Calculated properties

At the HSE06 on r2SCAN geometries level, an In atom (bonded to 6 O at 2.05 to 2.28 Å) in amorphous InGaZnO_x (In/Ga/Zn molar ratio 10/1/1) (quenched structure 3, no defects) (remark: such values missed their lab check, which had only other elements; a learned potential made the glass) shows a C_Q(¹¹⁵In) of -260 MHz. According to r2SCAN-D4//ωB97X-D3(BJ), the reactant complex of the gas-phase ligand exchange Cu(acac)2 + AlCl3 → Cu(acac)Cl + Al(acac)Cl2 (doublet; acac: acetylacetonate) (remark: not checked against measurements) has a ΔH(298 K) relative to separated reactants of -160.6 kJ mol⁻¹. According to ωB97M-V//r2SCAN+rVV10, imidazole adsorbed on α-cristobalite SiO2(101) with 4.9 single silanols per nm² (coverage 0.61 × 10¹⁴ cm⁻², molecular state) (remark: the same calculation in r2SCAN+rVV10 missed its lab check) has an adsorption energy (negative if bound) of -1.03 eV. According to harmonic transition-state theory on RPBE//rev-vdW-DF2, H transfer from adsorbed H2O to the Si/Ti-terminated C54-TiSi2(131) surface (unit cell with a < b < c) to give OH* and H* has a log₁₀ of the forward rate constant kf (s⁻¹) at 200 °C of 8.5, a log₁₀ of the forward rate constant kf (s⁻¹) at 300 °C of 9.1, a log₁₀ of the forward rate constant kf (s⁻¹) at 400 °C of 9.6, a lg(k_rev/s⁻¹) at 300 °C, site-normalised, unit coverages of 3.1 and a log10 of the reactive uptake coefficient per gas-surface collision at T = 300 °C of -0.3. According to LAK ΔSCF on r2SCAN geometries, an In atom (with a share of the trapped electrons; neighbours O at 2.12, 2.22, 2.27 and 2.28 Å; nearest metal In at 2.82 Å; 4.11 Å from the defect) at interstitial H (charge -1; as a hydroxyl; nearest metals In at 2.3 Å, Ga at 2.5 Å, In at 2.5 Å, Ga at 2.8 Å and Zn at 3.0 Å) in amorphous InGaZnO4 quenched at 3 K/ps (remark: not checked against measurements; a learned potential made the glass; metals trap two of the electrons, and in HSE06 such forms are almost never as stable as charge +1; without the cell's charged background, about 0.2 eV higher per unit of positive charge) has a XPS chemical shift ΔEb of the In 3d level relative to its mean in the defect-free film of -0.80 eV. According to vdW-DF2, adsorbed H atom on the bare (111) surface of copper (surface coverage 1.14 /nm²) has a d_min(H_ads-Cu_surf) of 1.76 Å. At the scalar-relativistic LDA level, the C + Cu system (two neutral atoms in free space) (lowest-lying state found, measured from the free-atom dissociation limit) (remark: not checked against measurements) shows a V(r = 0.9 Å) of 32.38 eV, a V(r = 1 Å) of 18.16 eV, a V(r = 1.1 Å) of 9.324 eV, a V(r = 1.2 Å) of 3.783 eV, a V(r = 1.3 Å) of 0.377 eV and a V(r = 1.4 Å) of -1.706 eV. At the rev-vdW-DF2 level, CH2CHC(O)CHCHCHC adsorbed on Rh(111) shows a d_min(C–Rh), adsorbate C to surface Rh of 1.95 Å, a d_min(O–Rh), adsorbate O to surface Rh of 2.15 Å, a maximum C-C bond length within the adsorbate of 1.48 Å and a d(C–O) in the adsorbate of 1.34 Å. At the rev-vdW-DF2 level, O2 adsorbed on Si-terminated MnP-type RhSi(011) (axes b < a < c) (remark: this method missed its lab check on binding energies) shows a Gibbs free energy change on adsorption (harmonic) at 200 °C and 10 Pa of -1.02 eV, a Gibbs free energy change on adsorption (harmonic) at 300 °C and 10 Pa of -0.78 eV and a Gibbs free energy change on adsorption (harmonic) at 400 °C and 10 Pa of -0.54 eV. According to PBE0-D3(BJ) on r2SCAN+rVV10 geometries, the reaction Si-N + HBr → Si-Br + H-N of one molecule with one Si-N bond in amorphous Si2N2O (at one 1.72 Å bond picked for a low transition state, with the attacked Si bonded to 1 O and 3 N, and the leaving N to 3 Si at angles of 87° and 122° to the bond) (remark: a learned potential made the glass) has a calculated zone-centre energy gap of the cell prior to the molecule's arrival of 4.96 eV and a calculated Eg(Γ) of the cell in the reactant complex of 4.94 eV. At the HSE06//r2SCAN+rVV10 level, initially bare Si0.5Ge0.5(100), with buckled dimers (p(2×2)), after adsorbing 1.6 HF per nm² (simulation cell with a 1.23 nm² cross-section parallel to the surface) (remark: one random arrangement of the alloy; r2SCAN+rVV10 missed its lab check on level shifts) shows a valence band edge of the top half of the slab, referenced to the vacuum level of -5.70 eV and a CBM of the slab's upper half vs. vacuum of -4.80 eV. According to CCSD(T)//ωB97X-D3(BJ), gaseous SiMe2(tBu) (name: (tert-butyl)dimethylsilicon) has an adiabatic electron affinity of 1.05 eV. According to DD-PBE0 on r2SCAN+rVV10 geometries, MgO in the B1 (NaCl) phase ((001) film, -1% epitaxial strain, I4/mmm structure) (remark: not checked against measurements) has a calculated band gap Eg of 8.2 eV. According to ωB97M-V without VV10//ωB97X-D3(BJ), gaseous WOCl2 (name: dichlorooxotungsten) (remark: not checked against measurements; a ground state's spin is unsure) has a mean electronic polarisability at zero frequency of 10.5 Å^3. According to RPBE ΔSCF on r2SCAN+rVV10 geometries, an F atom (bonded to 2 Mo of the surface) of the adsorbed product of the step WF5* → WF4* + F* (earlier: WF6 dissociates at its bond to F) on clean Mo(110) surface (at a coverage of 0.89/nm²) (remark: its lab check passed, but had no case like this; the product may have lower forms) has a F 1s core-level binding energy (CLBE, Fermi-level reference, aligned to one measured peak) of 684.13 eV. At the PBE0-D3(BJ) on r2SCAN+rVV10 geometries level, the reaction Si-C + HF → Si-F + H-C of one molecule with one Si-C bond in amorphous SiBCN with 8 at.% H (Si28B24N54C8H10 model) (at one 1.9 Å Si–C linkage selected for a low-energy saddle point, target Si bonded to 3 N and 1 C, leaving C to 2 B and 2 Si, with Si–C–X angles of 91°, 109° and 118°) (remark: the same calculation in r2SCAN+rVV10 missed its lab check on reaction energies; the glass is a bond-switching model; this glass's gap and easiest reactions may be those of defects; the molecule splits at another bond first; the attacked bond doesn't fully break) shows a product-state energy with the free molecule plus empty glass as the zero of energy (negative = more stable) of 0.11 eV.